Simulation summary

When the reaction C2H5* + O* → CH3CH* + OH* on Ru(0001) is calculated with harmonic transition-state theory on RPBE//rev-vdW-DF2, the log10 k_fwd (s⁻¹ per site, unit coverages) at 200 °C is -0.2, the log10 k_fwd (s⁻¹ per site, unit coverages) at 300 °C is 2.1, the log10 k_fwd (s⁻¹ per site, unit coverages) at 400 °C is 3.8 and the log10 of the reverse rate constant in s⁻¹ at 300 °C, per site at unit coverages is 3.7.
When a free-standing (10-11) film of 6 cation layers cut from hexagonal (P-3m1) La2O3 (bare slab, Miller indices for a 3.9 × 3.9 × 6.1 Å cell) is calculated with one-shot HSE06 on r²SCAN+rVV10 orbitals and geometries (remark: not checked against measurements; the k-mesh can miss a band edge), the EA (bulk band edge, mean of both faces) is -2.40 eV.
When Ta (Im-3m) (under [110] uniaxial compressive stress) is calculated with RPBE, the true stress in compression at 0.8% strain is 1.37 GPa, the true stress in compression at 2% strain is 3.48 GPa, the true stress in compression at 4% strain is 6.72 GPa, the true stress in compression at 6% strain is 9.03 GPa, the true stress in compression at 8% strain is 10.7 GPa and the true stress in compression at 10% strain is 12.2 GPa.
When La on Si's site in a stack of amorphous SiO2 between Mo(110) electrodes with 1.8 more O per nm² (8.7 Å from the electrode's outer plane at interface 1, in the amorphous SiO2, at a site bonded to 4 O, 8.9×10¹³ per cm²) is calculated with r2SCAN (remark: one site in one model; includes a wider rearrangement of the stack; a lone defect's would differ; not checked against measurements), the formation energy at the electrode's Fermi level (against double hcp La and Si) is 0.84 eV.
We ran ωB97M-V/SMD//B3LYP-D4 with no outer waters on the aqueous conversion of [MoF4(H2O)2] (octahedral, triplet) to [MoF4(H2O)3] (capped octahedral, triplet) (reaction balanced with liquid water) (remark: not checked against measurements; a structure keeps a stray imaginary mode) and found that its standard Gibbs energy change at 25 °C is 19.7 kJ/mol.
When gaseous HfF4(C2H4) is calculated with PBE0-D3(BJ), the d_min(Hf-F), central atom to ligand is 1.887 Å, the d_max(Hf-F), center to ligand is 1.900 Å, the central-atom-to-ligand Hf-C distance is 3.002 Å, the IAO charge on the central Hf is 1.94 e and the QTAIM charge on the central Hf is 2.80 e.
We ran rev-vdW-DF2//PBE0-D3(BJ) on the gas-phase reaction Ni(Me-amd)2 → Ni(CH3NC(CH3)NCH2) + HMe-amd (HMe-amd: N,N'-dimethylacetamidine, Me-amd: N,N'-dimethylacetamidinate) (remark: the same calculation in ωB97M-V missed its lab check on main-group barriers; the saddle lies below the separated products; a bond opens before this saddle, over an unknown barrier) and found that its single-step activation enthalpy at 298 K is 182.5 kJ/mol.
We ran r2SCAN on the fcc Cu(111) / bcc Mo(110) junction (energetically preferred of 3 small samples, layers given bottom to top with 10 and 8 surface cells, strained no more than 0.9%, upper close-packed rows at 6° to the lower, approx. 25% of atoms randomly exchanged between the two atomic layers at the interface) (remark: this method missed its lab check; the mixing is imposed, and needn't be stable) and found that its work of adhesion between Cu (bottom) and Mo (top), including the demixing energy is 3.02 J m-2.
When the recoil ejection of Cl from the surface of chlorine-terminated germanium (100) in the 2×1 reconstruction (one Cl at each end of every dimer) (chlorine at the very top of the slab, attached through 1 Cl–Ge bond, recoiling perpendicularly outward, 0 K, 1.28 nm² cell) is calculated with r²SCAN molecular dynamics (remark: this method missed its lab check on differences between elements' cohesive energies; from the kinematics of one elastic head-on hit from behind, so not a sputtering threshold), the min. He ion impact energy for threshold recoil is 10.9 eV, the min. Ne ion impact energy for threshold recoil is 4.30 eV, the min. Ar ion impact energy for threshold recoil is 3.99 eV, the min. Kr ion impact energy for threshold recoil is 4.76 eV, the min. Xe ion impact energy for threshold recoil is 5.94 eV and the min. e-beam energy for threshold recoil is 60.7 keV.
We ran HSE06 on r²SCAN geometries on an In atom (bonded to 4 O and 1 H; to 6 O without the defect; 1.91 Å from the defect) at an O vacancy holding one H (charge -1; as H on metal; the missing O was bonded to 1 In and 3 Zn; nearest metals Zn at 1.7 Å, In at 2.0 Å, Zn at 2.3 Å, Zn at 3.1 Å and Zn at 3.2 Å) in a-InGaZnO₄ at a low density of 4.75 g/cm³ (remark: such values missed their lab check, which had only other elements; a learned potential made the glass; it may ionize in a larger cell; metals trap two of the electrons, and in HSE06 such forms are almost never as stable as charge +1) and found that its C_Q(¹¹⁵In) is -175 MHz.
We ran r²SCAN+rVV10 on a bilayer of α-In2Se3-type In2S3 (fourfold side down) in AbBcA CbBaC stacking (registry given bottom first, anions in caps) (remark: not checked against measurements; rough, as the gap is nearly or fully closed; a layer's own planes slip at some shifts, so it may keep its form only by symmetry) and found that its energy relative to AbBcA BaAcB stacking is 0.79 meV per unit cell, its electrostatic potential difference (vacuum above minus vacuum below) is -3168.8 mV and its electron transfer between the layers (positive when the upper layer gains electrons) is -2.13 ×10¹² cm⁻².
We ran CCSD(T)//ωB97X-D3(BJ) on the gas-phase dissociative electron attachment e⁻ + SiEt(OMe) → Si(OMe)⁻ + C2H5 (remark: not checked against measurements) and found that its 0 K thermochemical threshold energy is 2.50 eV.
We ran ωB97M-V/C-PCM//B3LYP-D4 on aqueous-phase scission of the silicon–germanium bond in SiH(GeH₃)F-GeH₃ (a molecular model for SiGe) by the F⁻ ion (3 additional explicit H₂O, etchant at 1 mol L⁻¹, alternative pathway (associative) rather than the lowest found) (remark: this method missed its lab check; rough, as a constrained structure stands in for a saddle; ωB97M-V's barriers for Ge and SiGe are far above those from measured etch rates) and found that its Gibbs free energy of activation ΔG‡ at 25 °C for the greatest climb from the reactants or any previously reached minimum is 40.5 kJ/mol.
We ran RPBE//r²SCAN+rVV10 on the reaction Si-H* + AlMe3 → Si-AlMe2* + CH4 (ligand exchange on a hydrogen-ended surface) on Si(111), with one H on each top Si atom (1.15 nm² cell) (remark: not checked against measurements) and found that its E_a (from the adsorbed state) is 1.17 eV, its transition state energy E_TS referenced to the non-interacting reactants is 1.33 eV, its reverse activation energy relative to the adsorbed products is 1.54 eV and its effective activation barrier E_eff (maximum height of any state above any preceding state, desorption included) is 1.33 eV.
When one Au atom on free-standing pristine monolayer 1T-ZrS2 is calculated with rev-vdW-DF2 on r²SCAN+rVV10 geometries (remark: the same calculation in r2SCAN+rVV10 missed its lab check; may not be converged), the −ΔE_ads at the most stable site, relative to the free atom is 1.54 eV and the saddle-point energy for passing through, measured from the free-atom limit is 0.51 eV.
We ran r²SCAN with spin–orbit coupling on Pd₃LaS₄ (Pm-3n) (r2SCAN lattice parameters and atomic positions) and found that its ρ₀ × λ, isotropic constant electron mean free path is 30.2 ×10⁻¹⁶ Ω m².
We ran optB88-vdW//r²SCAN+rVV10 on the reaction Ru(PhEt)(Et-chd) → Ru(PhEt)* + Et-chd (Ru(PhEt)(Et-chd) = (1-ethyl-1,4-cyclohexadiene)(ethylbenzene)ruthenium) at a full inhibitor layer of acetic acid (bound by AcOH + NH2* → C2H3O2* + NH3; 4.3 per nm²), less one molecule per cell, on amorphous Si₃N₄ with 4.3×10¹⁴ cm⁻² NH₂ and 4.3×10¹⁴ cm⁻² NH (1.16 nm² supercell) (remark: not checked against measurements; crowded by its periodic images; from a constrained structure, not a true saddle; its edge-sharing tetrahedra may be unusually reactive; one patch of a glass that a learned potential made; the slab has a lower form) and found that its E_a from the adsorbed state is 2.00 eV.
When gaseous BiF2⁻ (triplet, anion of: bismuth difluoride) is calculated with ωB97X-D3(BJ) (remark: a ground state's spin is unsure), the Hirshfeld charge on Bi is 0.00 e, the Hirshfeld charge per F atom is -0.50 e, the net Hirshfeld spin population at the Bi site is 1.84 and the integrated spin density on each F atom (Hirshfeld partitioning) is 0.08.
We ran rev-vdW-DF2 on atomic fluorine incorporated interstitially in tetragonal MoSi₂ just below its Si-terminated (112) facet (F in its lowest-energy position at depths up to 2.15 Å, 1.2 atoms nm⁻²) (remark: a host atom moved far off its site) and found that its lowest of the three F normal-mode frequencies in a rigid host is 237 cm⁻¹, its ν_mid(F) (middle of 3 modes, fixed host) is 310 cm⁻¹ and its frequency ν of the stiffest of the three localized F modes with the host held fixed is 442 cm⁻¹.
We ran LDA on Y-substituted polar orthorhombic ZrO₂ with Y on 6.25% of cation sites and 1.56% of the O sites vacant to compensate it ((111) film, equibiaxial strain -2%, one SQS realization, cell contents Zr₃₀Y₂O₆₃) (remark: not checked against measurements) and found that its unit-cell edge length a is 5.171 Å, its cell length b is 4.999 Å and its unit-cell dimension along the c axis is 5.041 Å.
When an O atom (neighbours Zn at 1.97 Å (which has 5 O), Zn at 1.98 Å (4 O), Zn at 2.02 Å (5 O), In at 2.21 Å (6 O)) in amorphous In-Zn oxide (In:Zn = 1:3) (defect-free, quenched sample 1) is calculated with r2SCAN (remark: not checked against measurements; a learned potential made the glass), the initial-state oxygen 1s core-electron binding energy minus its mean value in the film without defects is -0.36 eV.
We ran HSE06+rVV10 on r²SCAN+rVV10 geometries on one Cr atom on free-standing monolayer 1T-SnS2 with one S vacancy in the upper face (remark: not checked against measurements; a trap on the path costs more to leave; from below, a trap on the path costs more to leave) and found that its penetration barrier from above, relative to the landing site is 1.25 eV and its energy barrier for penetration through the sheet from below, measured from the landing site is 1.68 eV.
When one Mo atom on free-standing pristine monolayer 1T-HfSe2 is calculated with HSE06+rVV10 on r²SCAN+rVV10 geometries (remark: not checked against measurements), the through-plane migration barrier across the sheet from the landing site is 2.13 eV.
When an O atom (bonded to 1 In and 2 Ga; 2.95 Å from the defect) at an O vacancy holding one H (charge -1; as H on metal; the missing O was bonded to 1 In, 2 Ga and 1 Zn; nearest metals Zn at 1.5 Å, Ga at 1.8 Å, Ga at 2.1 Å, Zn at 2.6 Å and In at 3.6 Å) in amorphous mixed oxide of indium, gallium and zinc in the atomic proportions 2:3:1 is calculated with LAK on r²SCAN geometries (remark: such values missed their lab check; a learned potential made the glass; metals trap two of the electrons, and in HSE06 such forms are almost never as stable as charge +1), the ¹⁷O C_Q is 2.86 MHz.